First-principles data

formula & symmetry & functional & remark & ΔE$_f$ [eV per atom] \\
\hline
ordered PbSe$_{0.8}$Te$_{0.2}$ & I4/mmm & DFT-PBEsol & - & -0.49 \\
SbAl$_3$P$_4$ & P3m1 & rSCAN & doubtful: it includes the strain energy of another functional's geometry & -0.40 \\